Calculated properties

| Crystal | Symmetry | Functional | Calculated smallest direct band-gap energy Eg,dir [eV] | Mass density [g/cc] |
|---|---|---|---|---|
| rhombohedral C2 Fe1 O6 Tl1 | R-3, rhombohedral | r²SCANh | 2.96 | 4.90 |